First-principles data

Formula & System & Functional & min. d(Cl–Mo), adsorbate Cl to surface Mo [Å] \\
\hline
atomic Cl adsorbed on Mo(110), with half a layer of O in threefold hollows (2×1) & coverage 0.89 per nm² & RPBE & 2.50 \\